First-principles data

[HSE06 hybrid DFT] P2O3 (Fdd2): calculated minimum direct band gap = 5.53 eV, density ρ = 1.96 g/cc, ΔE vs. competing phases = 136 meV atom⁻¹ [experimental value: P2O3 (P21/m): density 2.135 g/cm³ (294 K, dilatometry)]
[HSE06 hybrid DFT] SrAuP (Pnma): calculated E_gap = 0.82 eV
[r2SCAN meta-GGA] KBeVO4 (I-4): density ρ = 2.59 g/cc, ΔE vs. competing phases = -8 meV atom⁻¹, energy of cohesion = 5.63 eV/atom
[HSE06 hybrid DFT] Nb2NF7 (C2/m): calculated minimum direct band gap = 4.41 eV
[a fit to the RPA's screening (on r2SCAN's bands)] NaHSe (P2_1/m): screening wave vector = 1.13 Å⁻¹
[r2SCAN meta-GGA] Na3VO4 (Pmn2_1): high-frequency dielectric constant ε∞ = 2.55, lowest zone-centre optical mode frequency = 90 1/cm, highest Γ-point phonon frequency including LO–TO splitting = 904 1/cm, average frequency of the IR-active modes = 264 1/cm
[r2SCAN+rVV10] Ba3Mn2Cd4Sb6 (P-3m1): DOS effective mass of electrons mde = 0.40 m_e, electron effective mass in the lightest direction = 0.09 m_e, interband spacing to the next-higher band at the electron band edge = 0.02 eV, hole density-of-states effective mass = 0.77 m_e, lowest hole effective mass in any crystal direction = 0.29 m_e, hole effective mass in the heaviest direction = 4.24 m_e
[r2SCAN, for one domain at 0 K] Na2Al2Si3O10·2H2O (Fdd2): unsigned longitudinal piezoelectric modulus d in the c direction = 0.4 pC/N